DFT results

At the rSCAN level, MoCl₆ [P3̄1m] (at p = 0.5 GPa) shows a calculated E_g^dir of 1.278 eV.

According to r2SCAN meta-GGA, AgB [P3̄m1] (in the PtB lattice) has an in-plane ρλ product of 7.713 10⁻¹⁶ Ω m² and a ρ_0λ along c of 9.175 10⁻¹⁶ Ω m².